crystal, symmetry, case, method, remark, highest Γ-point phonon frequency [1/cm]
Cu2HfSe3, No. 12, -, PBEsol, without LO-TO splitting, 246
ZrRuAl2, No. 216, -, PET-OMAD-S (machine-learned potential), without LO-TO splitting, 320
Cu2CdPbS2Se2, No. 5, -, PET-OMAD-S (machine-learned potential), without LO-TO splitting, 282
CsIF6 (cesium hexafluoroiodate(V)), No. 148, -, LDA, without LO-TO splitting, 549
Sn3InO, Pm-3m, -2% biaxial strain in the (001) plane, PBEsol, without LO-TO splitting, 104
MgHgZn2Te4, No. 156, -, PET-OMat-S (machine-learned potential), without LO-TO splitting, 261
ZrTiSi, No. 139, -, HISS, without LO-TO splitting, 352
V3Cr, P4/mmm, on the lattice of Ta3Cr, r2SCAN, doubtful; without LO-TO splitting, 208
Ba2Al, No. 139, -, vdW-DF2, without LO-TO splitting, 143
CaScAs, P4/nmm, -, PBEsol, without LO-TO splitting, 267
IrSbTe, No. 198, -, r2SCAN, without LO-TO splitting, 208
Sc2O, P4/nmm, -, HSE03, without LO-TO splitting, 417